Ti substituting for W at the coincidence interface of tetragonal WSi2(110) with N-terminated TiN(111) (most compressed W site, solute density 1/0.71 nm⁻², coincidence cell 4:9, twist 0.2°, ε(TiN) = 1.2%, 0.4%) was studied in r2SCAN (remark: not checked against measurements; an idealized interface, with no sites tried inside the TiN), where its impurity segregation energy with respect to a substitutional lattice site in bulk WSi2 (negative if bound) equals -2.30 eV.